HSE run on monoclinic zirconia, F on the O site complexed with Sr on the Zr site, charge 0, spin 1/2, on the O site with 3 Zr at a mean 2.09 Å, about C1 symmetry, nucleus: Zr with 7 O at 2.04 to 2.31 Å, 3.94 Å from the atom with the most spin (remark: this charge is never the stable one; the sign means little, as η is near 1) finished: quadrupole coupling eQVzz/h of ⁹¹Zr = -22.0 MHz, field-gradient asymmetry η = 0.96
PBEsol on HSE06 geometries run on α-Al2O3 (R-3c), Ca on Al's site next to Zr on Al's site, charge +1, spin 1/2, about C1 symmetry, nucleus: Zr with 6 O at 2.01 to 2.09 Å, part of the defect, 5.37 Å from the atom with the most spin finished: quadrupole coupling eQVzz/h of ⁹¹Zr = -26.6 MHz, net spin on the atom (in its Voronoi cell) = 0.000 electrons
DD-PBE0 on HSE06 geometries run on ordered Hf₀.₅Zr₀.₅O₂ (Pc), Sc on the Hf site complexed with Ti on the Hf site, polar orthorhombic phase, Hf and Zr in alternate (001) planes, charge 0, spin 1/2, about C1 symmetry, nucleus: Zr with 7 O at 2.02 to 2.29 Å, 2.28 Å from the atom with the most spin (remark: not checked against measurements; a lower, rearranged state exists) finished: quadrupole coupling eQVzz/h of ⁹¹Zr = -36.0 MHz
DD-PBE0 on HSE06 geometries run on zirconium silicate (I4₁/amd), F on the O site complexed with a Si vacancy defect, charge 0, spin 1/2, about Cs symmetry, nucleus: Zr with 8 O at 2.14 to 2.20 Å, 2.16 Å from the atom with the most spin finished: quadrupole coupling eQVzz/h of ⁹¹Zr = 1.33 MHz, net spin on the atom (in its Voronoi cell) = -0.017 electrons
DD-PBE0 on HSE06 geometries run on zinc-blende gallium arsenide, Zr on the Ga site, charge 0, spin 1/2, about D2 symmetry, nucleus: Zr with 4 As at 2.61 Å, part of the defect and with the most spin (remark: not checked against measurements) finished: quadrupole coupling eQVzz/h of ⁹¹Zr = -27.2 MHz
HSE run on beta-gallium oxide, Fe on the Ga site complexed with Zr on the Ga site, charge +1, spin 5/2, on the Ga site with 6 O at a mean 2.00 Å and the Ga site with 6 O at a mean 2.00 Å, about C1 symmetry, nucleus: Zr with 6 O at 2.01 to 2.17 Å, part of the defect, 3.13 Å from the atom with the most spin (remark: not checked against measurements) finished: quadrupole coupling eQVzz/h of ⁹¹Zr = -31.2 MHz, field-gradient asymmetry η = 0.49
r2SCAN on HSE06 geometries run on monoclinic hafnium oxide, Zr on the Hf site complexed with a N interstitial, charge 0, spin 1/2, about C1 symmetry, nucleus: Zr with 7 O at 2.05 to 2.32 Å and 1 N at 2.73 Å, part of the defect, 2.73 Å from the atom with the most spin (remark: this charge is never the stable one) finished: quadrupole coupling eQVzz/h of ⁹¹Zr = -40.3 MHz, net spin on the atom (in its Voronoi cell) = 0.005 electrons